evGW0@r2SCAN predicts that tetragonal SrZrO₃ has a calculated bandgap energy of 5.78 eV. hybrid DFT (HSE06) gives CdSnN₂ [R3̄m] a calculated bandgap energy of 0.81 eV. DFT-PBEsol predicts that W₄Cu [I4/mmm] has an elastic stiffness constant C33 of 444.0 GPa, an elastic stiffness constant C44 of 113.1 GPa, a polarization-averaged intraband plasma energy of 3.701 eV, an in-plane Drude plasma frequency of 3.695 eV, a c-axis unscreened plasma energy of 3.714 eV and a bulk resistivity × MFP, directional mean of 12.13 10⁻¹⁶ Ω m². BLYP predicts that double perovskite Sr2AlTaO6 [Fm-3m] has a calculated bandgap energy of 3.74 eV. MS-PBEl gives chalcopyrite CuGaS₂ [I4̄2d] (+1.5% (001) biaxial strain) an elastic strain energy of 2.150 meV per atom and a ⟨σ∥⟩ (tension positive) of 1.560 GPa. DFT (r2SCAN) gives ScPdAg [I4mm] a density ρ of 8.132 g/cm^3, an average nearest-neighbour interatomic distance of 2.813 Å, an a of 3.442 Å, a c of 8.936 Å and a Pd-site bond length averaged over the 10 nearest neighbours of 2.870 Å. HISS predicts that Ti₂CSi MAX phase (remark: without LO-TO splitting) has a top zone-centre optical mode of 670 cm^-1. DFT (r2SCAN) predicts that SnSiO₄ [C222₁] has a mean atomic volume of 16.1 Å3/atom. DFT-PBEsol gives BaSrIn₂ [P4/mmm] a lowest q = 0 optical phonon frequency ν_opt (minus sign if imaginary) of 68.79 cm^-1. DFT (r2SCAN) predicts that NiSi₂ [Fm3̄m] (+0.75% (110) biaxial strain) (remark: without LO-TO splitting) has a top zone-centre optical mode of 336 cm^-1. rev-vdW-DF2 predicts that NbS [P6̄m2] (-1% (101̄0) biaxial strain) (remark: without LO-TO splitting) has a top zone-centre optical mode of 373 cm^-1. TM predicts that Ba₆SnS₈ [Fm3̄m] has a reciprocal of the direction-averaged inverse hole effective mass of 0.878 m₀.